[scalar-relativistic r²SCAN] isolated system of one neutral phosphorus atom and one neutral copper atom, screened-to-unscreened ratio of the internuclear potential, for the lowest state found (remark: not checked against measurements): screening function at an interatomic distance of 0.5 Å = 0.0669, screening function at an interatomic distance of 0.6 Å = 0.0465, screening function at an interatomic distance of 0.7 Å = 0.0307, screening function at an interatomic distance of 0.8 Å = 0.0199, screening function at an interatomic distance of 0.9 Å = 0.0131, screening function at an interatomic distance of 1 Å = 0.00889
[scalar-relativistic r²SCAN] isolated system of one neutral manganese atom and one neutral krypton atom, screened-to-unscreened ratio of the internuclear potential, for the lowest state found (remark: not checked against measurements): screening function at an interatomic distance of 0.6 Å = 0.0391, screening function at an interatomic distance of 0.7 Å = 0.0272, screening function at an interatomic distance of 0.8 Å = 0.0189, screening function at an interatomic distance of 0.9 Å = 0.0130, screening function at an interatomic distance of 1 Å = 0.00917, screening function at an interatomic distance of 1.1 Å = 0.00656
[scalar-relativistic r²SCAN] an isolated pair of neutral N and Sb atoms, lowest electronic state found, the interaction energy over the bare nuclei's repulsion (remark: not checked against measurements): screening function at an interatomic distance of 1.6 Å = -0.000593, screening function at an interatomic distance of 1.8 Å = -0.00115
[scalar-relativistic r²SCAN] isolated system of one neutral argon atom and one neutral rhenium atom, screened-to-unscreened ratio of the internuclear potential, for the lowest state found (remark: not checked against measurements): screening function at an interatomic distance of 0.3 Å = 0.121, screening function at an interatomic distance of 0.35 Å = 0.0941, screening function at an interatomic distance of 0.4 Å = 0.0742, screening function at an interatomic distance of 0.45 Å = 0.0587, screening function at an interatomic distance of 0.5 Å = 0.0469, screening function at an interatomic distance of 0.6 Å = 0.0311